DFT results

crystal	symmetry	theory	B0 [GPa]
CaY5In6	Immm, orthorhombic	r²SCAN	58